Simulation summary

Compound; Symmetry; System; Theory; Remark; Result
Ni(VO)2(PO4)2·4H2O; I4/m, #87; neutral vacant O site (Va_{O}), Wyck. 8h, x/a = 0.2, y/b = 0.74, z/c = 0, O-rich chemical potentials; r²SCAN+U; -; change in net magnetisation 0.0 μ_B
diamond-cubic Ge; Fd-3m; S on Ge's site next to interstitial F; HSE; -; "pair binding energy (S_{Ge}[2+] + F_{i}[1-] → (S_{Ge}-F_{i})[1+], positive means attraction) 1.18 eV; pair binding energy (S_{Ge}[0] + F_{i}[1-] → (S_{Ge}-F_{i})[1-], positive means attraction) 0.45 eV"
(001) Ca2Sb2O2Se3 surface; C2/m, #12; a half-occupied layer of Se termination above Sb; r²SCAN; -; perpendicular relaxation of the outermost selenium atoms away from the slab's central plane -0.13 angstrom
Tl2PdSe2; Pbam; (100) surface, ending in Se over Tl; r²SCAN+rVV10; -; work function Φ 4.3 eV
(10-11) Y6AsO12 surface; R-3, #148; O termination above As; r²SCAN; -; work function Φ 6.8 eV
Bi4Se3S3; Pmc21; self-trapped hole; r²SCAN+rVV10; no self-trapped carrier was found; energy gain of the trapped state over the delocalized state 0.00 eV
SiGe; F-43m; Fe migration by the interstitial mechanism, ordered zinc-blende, charge 0, unpaired electrons: 2; r²SCAN; The search reached its limit of time before it had tried every likely hop, so a lower path is likelier than usual; E_mig for 3D diffusion 0.81 eV
Bi2Fe2Al2O9; Pbam, #55; random alloy; r²SCAN+U; -; "mean nearest-neighbour Fe–O distance 1.96 angstrom; mean nearest-neighbour Al–O distance 1.86 angstrom"
InGa3As4; P-43m; (100) surface, ending in half a plane of Ga over 2 As; r²SCAN+rVV10; -; surface energy γ 1.0 J/m²
rhombohedral lanthanum aluminate; -; interstitial Sb (Sb_{i}) diffusion, charge state +3; HSE; -; E_mig for 3D diffusion 1.75 eV
sørensenite (Na4Be2SnSi6O18·2H2O); -; (100)-oriented surface, a half-occupied layer of Be termination above 2 O, from the bulk band edges; r²SCAN; -; EA 2.2 eV
sinhalite (AlMgBO4); -; (121)-oriented surface, O (out of Mg2BO3) termination above a half-occupied layer of O, 3 O, Mg2BO2 (out of Mg2BO3) and Al4B2O2; r²SCAN; -; perpendicular relaxation of the outermost oxygen atoms away from the slab's central plane -2.19 angstrom
BiF5 (bismuth pentafluoride); I4/m, #87; Zr-for-Bi substitution (ZrBi); DD-RSH-CAM; -; "(1+/0) CTL above the VBM 3.06 eV; (1+/0) CTL below the CBM 3.92 eV; (0/1-) CTL above the VBM 4.67 eV; (0/1-) CTL below the CBM 2.32 eV"
SrBa2O3; Immm, #71; Cr-for-Sr substitution (CrSr); HSE; -; "(0/1-) CTL above the VBM 3.38 eV; (0/1-) CTL below the CBM 0.17 eV"
CdAg2SiSe4; I-42m, #121; Fe-for-Cd substitution (FeCd), in the growth environment that most promotes this defect; r²SCAN+rVV10 with HSE06 band edges; -; midgap formation energy 0.20 eV
(001) Mg2BaSi2O7 surface; C2/c, #15; MgO termination above O; r²SCAN; -; "perpendicular relaxation of the outermost oxygen atoms away from the slab's central plane 0.12 angstrom; perpendicular relaxation of the outermost magnesium atoms away from the slab's central plane -0.23 angstrom"
NaYPO4F; C2/m, #12; O on the F site (OF); HSE; further charges may be stable; "(0/1-) CTL above the VBM 2.34 eV; (0/1-) CTL below the CBM 5.17 eV"
α-quartz silica; -; interstitial He (He_{i}) diffusion, charge state 0; HSE; -; energy barrier for migration along [0 0 1] 0.26 eV
Sr6Nb2O11; P1; -; r²SCAN; -; calculated energy band gap 4.0 eV
SrGa2O4 (strontium gallate); P21/c, #14; vacant Ga site (VGa), Wyck. 4e, frac. coords 0.3 0.59 0.89, defect's lowest-energy growth limit; r²SCAN with HSE06 band edges; -; "formation energy in the +3 charge state with the Fermi level at the valence band maximum 0.32 eV; formation energy in the +2 charge state with the Fermi level at the valence band maximum 1.76 eV; formation energy in the +1 charge state with the Fermi level at the valence band maximum 3.30 eV; formation energy in the 0 charge state with the Fermi level at the valence band maximum 5.23 eV; formation energy in the -1 charge state with the Fermi level at the valence band maximum 7.20 eV; formation energy in the -2 charge state with the Fermi level at the valence band maximum 10.04 eV"
IrSiS; P21/c; Se on S's site, in the growth that favours it most; r²SCAN with HSE06 band edges; -; midgap formation energy 0.16 eV
Ti4Fe5Al; P4/mmm; (100) surface, ending in 5 Fe over Ti4Al; r²SCAN; -; work function Φ 4.0 eV
(100) MgCuLaS3 surface; P21/m, #11; S termination above Mg; r²SCAN; -; perpendicular relaxation of the outermost sulfur atoms away from the slab's central plane -0.05 angstrom
(110) MgY2Si2 surface; P4/mbm, #127; a half-occupied layer of Mg termination above Y; r²SCAN; -; perpendicular relaxation of the outermost magnesium atoms away from the slab's central plane -0.10 angstrom